* Te2MoS9 (Cmmm): PET-MAD-S 1.6 (machine-learned potential) cell volume per atom 28.0 Å3/atom